H interstitial in amorphous In-Ga-O (In:Ga = 2:1), simulation cell of 180 atoms, sample ID 6, Fermi level at the conduction band bottom, energies vs. ½H<sub>2</sub> / HSE06 (relaxed in HSE06) (remark: a learned potential made the glass; not checked against measurements) / formation energy at the most stable site (charge +1): -1.24 eV / formation energy at the most stable site (charge -1, counting only the hydride at -1): 0.78 eV / formation energy at the most stable site (charge -1, as a hydroxyl beside two trapped electrons): -0.25 eV
oxygen vacancy in amorphous In–Ga–Zn–O (In:Ga:Zn = 3:2:1), simulation cell of 174 atoms, sample ID 8, Fermi level at the conduction band bottom, energies vs. ½O<sub>2</sub> / HISS (remark: a learned potential made the glass; not checked against measurements) / formation energy at the most stable site (charge +2): 3.28 eV / formation energy at the most stable site (charge 0): 2.52 eV
V_O in a-In-Ga-O (In:Ga = 1:5), simulation cell of 180 atoms, sample ID 6, Fermi level at the conduction band bottom, energies vs. ½O<sub>2</sub> / HISS (remark: a learned potential made the glass; not checked against measurements; corrected for the glass's own relaxation) / formation energy at the most stable site (charge +2): 3.76 eV
oxygen vacancy point defect in non-crystalline Ga<sub>2</sub>O<sub>3</sub>, simulation cell of 180 atoms, sample ID 7, Fermi level at the conduction band bottom, energies vs. ½O<sub>2</sub> / HISS (remark: a learned potential made the glass; not checked against measurements; corrected for the glass's own relaxation) / formation energy at the most stable site (charge 0): 2.95 eV
H interstitial in amorphous In-Zn-O (In:Zn = 1:3), simulation cell of 153 atoms, sample ID 1, Fermi level at the conduction band bottom, energies vs. ½H<sub>2</sub> / HSE06 (remark: a learned potential made the glass; not checked against measurements) / formation energy at the most stable site (charge +1): -1.20 eV / formation energy at the most stable site (charge -1, counting only the hydride at -1): 1.07 eV
oxygen vacancy in amorphous InGaZnO<sub>4</sub> (cooling rate 3 K/ps), simulation cell of 168 atoms, sample ID 8, Fermi level at the conduction band bottom, energies vs. ½O<sub>2</sub> / HSE06 (remark: a learned potential made the glass; not checked against measurements) / formation energy at the most stable site (charge 0): 2.59 eV
oxygen vacancy in amorphous In–Ga–Zn–O (In:Ga:Zn = 10:1:1), simulation cell of 177 atoms, sample ID 7, Fermi level at the conduction band bottom, energies vs. ½O<sub>2</sub> / HSE06 (remark: a learned potential made the glass; not checked against measurements) / formation energy at the most stable site (charge +2): 1.25 eV / formation energy at the most stable site (charge 0): 1.97 eV
hydrogen interstitial (H_i) in a-In-Ga-Zn-O with In:Ga:Zn = 4:2:3, simulation cell of 168 atoms, sample ID 4, Fermi level at the conduction band bottom, energies vs. ½H<sub>2</sub> / DD-PBE0 (remark: a learned potential made the glass; not checked against measurements; includes a lasting rearrangement of the glass) / formation energy at the most stable site (charge -1, as a hydroxyl beside two trapped electrons): -0.17 eV
oxygen vacancy in amorphous In–Ga–Zn–O (In:Ga:Zn = 4:1:1), simulation cell of 174 atoms, sample ID 4, Fermi level at the conduction band bottom, energies vs. ½O<sub>2</sub> / HSE06 (remark: a learned potential made the glass; not checked against measurements) / formation energy at the most stable site (charge 0): 2.50 eV
an O vacancy in amorphous In-Zn oxide (In:Zn = 1:2), 156-atom sample no. 5, Fermi level at the conduction band minimum, against ½O2 / HSE06 (relaxed in HSE06) (remark: a learned potential made the glass; not checked against measurements) / formation energy at the most stable site (charge +2): 2.06 eV / formation energy at the most stable site (charge 0): 2.30 eV
V_O in a-Ga-Zn-O (Ga:Zn = 1:2), simulation cell of 156 atoms, sample ID 6, Fermi level at the conduction band bottom, energies vs. ½O<sub>2</sub> / HISS (remark: a learned potential made the glass; not checked against measurements) / formation energy at the most stable site (charge +2): 4.68 eV
oxygen vacancy in amorphous In–Ga–Zn–O (In:Ga:Zn = 5:1:3), averaged over samples, Fermi level at E<sub>C</sub>, chemical potential from ½O<sub>2</sub> / HSE06 (remark: a learned potential made the glass; not checked against measurements) / formation energy at the most stable site (charge +2): 1.42 eV / formation energy at the most stable site (charge 0): 2.41 eV
hydrogen interstitial (H_i) in a-In-Ga-Zn-O with In:Ga:Zn = 3:1:1, simulation cell of 168 atoms, sample ID 5, Fermi level at the conduction band bottom, energies vs. ½H<sub>2</sub> / r2SCAN (remark: a learned potential made the glass; not checked against measurements; includes a lasting rearrangement of the glass) / formation energy at the most stable site (charge -1, as a hydroxyl beside two trapped electrons): 0.12 eV
H interstitial in amorphous Ga-Zn-O (Ga:Zn = 1:5), simulation cell of 150 atoms, sample ID 1, Fermi level at the conduction band bottom, energies vs. ½H<sub>2</sub> / DD-PBE0 (remark: a learned potential made the glass; not checked against measurements) / formation energy at the most stable site (charge +1): -0.46 eV / formation energy at the most stable site (charge -1, counting only the hydride at -1): -0.45 eV
an O vacancy in amorphous In-Ga-Zn oxide (In:Ga:Zn = 2:1:1), 171-atom sample no. 2, Fermi level at the conduction band minimum, against ½O2 / r2SCAN (remark: a learned potential made the glass; not checked against measurements) / formation energy at the most stable site (charge 0): 2.83 eV
V_O in a-Ga-Zn-O (Ga:Zn = 2:1), simulation cell of 168 atoms, sample ID 2, Fermi level at the conduction band bottom, energies vs. ½O<sub>2</sub> / r2SCAN (remark: a learned potential made the glass; not checked against measurements) / formation energy at the most stable site (charge +2): 2.96 eV / formation energy at the most stable site (charge 0): 2.88 eV
oxygen vacancy in amorphous In–Ga–Zn–O (In:Ga:Zn = 1:3:2), simulation cell of 168 atoms, sample ID 6, Fermi level at the conduction band bottom, energies vs. ½O<sub>2</sub> / DD-PBE0 (remark: a learned potential made the glass; not checked against measurements) / formation energy at the most stable site (charge +2): 3.73 eV / formation energy at the most stable site (charge 0): 2.60 eV
an O vacancy in amorphous In-Zn oxide (In:Zn = 1:1), 162-atom sample no. 1, Fermi level at the conduction band minimum, against ½O2 / HSE06 (relaxed in HSE06) (remark: a learned potential made the glass; not checked against measurements; corrected for the glass's own relaxation) / formation energy at the most stable site (charge +2): 1.76 eV
H interstitial in amorphous In-Ga-O (In:Ga = 1:1), simulation cell of 180 atoms, sample ID 6, Fermi level at the conduction band bottom, energies vs. ½H<sub>2</sub> / HISS (remark: a learned potential made the glass; not checked against measurements; includes a lasting rearrangement of the glass) / formation energy at the most stable site (charge -1, as a hydroxyl beside two trapped electrons): 0.15 eV
hydrogen interstitial (H_i) in a-In-Ga-Zn-O with In:Ga:Zn = 2:3:1, simulation cell of 174 atoms, sample ID 5, Fermi level at the conduction band bottom, energies vs. ½H<sub>2</sub> / HSE06 (remark: a learned potential made the glass; not checked against measurements; includes a lasting rearrangement of the glass) / formation energy at the most stable site (charge -1, as a hydroxyl beside two trapped electrons): 0.35 eV
hydrogen interstitial (H_i) in a-In-Ga-Zn-O with In:Ga:Zn = 1:4:1, simulation cell of 174 atoms, sample ID 1, Fermi level at the conduction band bottom, energies vs. ½H<sub>2</sub> / DD-PBE0 (remark: a learned potential made the glass; not checked against measurements; includes a lasting rearrangement of the glass) / formation energy at the most stable site (charge -1, as a hydroxyl beside two trapped electrons): -0.45 eV
H interstitial in amorphous In-Ga-O (In:Ga = 3:1), simulation cell of 180 atoms, sample ID 4, Fermi level at the conduction band bottom, energies vs. ½H<sub>2</sub> / r2SCAN (remark: a learned potential made the glass; not checked against measurements) / formation energy at the most stable site (charge +1): -1.32 eV / formation energy at the most stable site (charge -1, counting only the hydride at -1): 1.27 eV
an O vacancy in amorphous In-Ga-Zn oxide (In:Ga:Zn = 3:1:2), 168-atom sample no. 6, Fermi level at the conduction band minimum, against ½O2 / HISS (remark: a learned potential made the glass; not checked against measurements; corrected for the glass's own relaxation) / formation energy at the most stable site (charge 0): 2.84 eV
oxygen vacancy in amorphous In–Ga–Zn–O (In:Ga:Zn = 2:1:2), simulation cell of 161 atoms, sample ID 7, Fermi level at the conduction band bottom, energies vs. ½O<sub>2</sub> / DD-PBE0 (remark: a learned potential made the glass; not checked against measurements; corrected for the glass's own relaxation) / formation energy at the most stable site (charge +2): 2.70 eV
interstitial H in amorphous In-Ga-Zn oxide (In:Ga:Zn = 1:2:1), 171-atom sample no. 6, Fermi level at the conduction band minimum, against ½H2 / r2SCAN (remark: a learned potential made the glass; not checked against measurements) / formation energy at the most stable site (charge +1): -1.01 eV / formation energy at the most stable site (charge -1, counting only the hydride at -1): 0.83 eV
hydrogen interstitial (H_i) in a-In-Ga-Zn-O with In:Ga:Zn = 2:1:3, simulation cell of 162 atoms, sample ID 7, Fermi level at the conduction band bottom, energies vs. ½H<sub>2</sub> / DD-PBE0 (remark: a learned potential made the glass; not checked against measurements) / formation energy at the most stable site (charge +1): -0.69 eV / formation energy at the most stable site (charge -1, counting only the hydride at -1): 0.44 eV
an O vacancy in amorphous In-Ga oxide (In:Ga = 1:2), 180-atom sample no. 1, Fermi level at the conduction band minimum, against ½O2 / HSE06 (relaxed in HSE06) (remark: a learned potential made the glass; not checked against measurements) / formation energy at the most stable site (charge 0): 2.55 eV
interstitial H in amorphous In-Zn oxide (In:Zn = 2:1), 168-atom sample no. 8, Fermi level at the conduction band minimum, against ½H2 / HISS (remark: a learned potential made the glass; not checked against measurements; corrected for the glass's own relaxation) / formation energy at the most stable site (charge +1): -1.33 eV
H interstitial in amorphous In-Zn-O (In:Zn = 1:5), simulation cell of 150 atoms, sample ID 5, Fermi level at the conduction band bottom, energies vs. ½H<sub>2</sub> / HSE06 (relaxed in HSE06) (remark: a learned potential made the glass; not checked against measurements; includes a lasting rearrangement of the glass) / formation energy at the most stable site (charge -1, as a hydroxyl beside two trapped electrons): 0.45 eV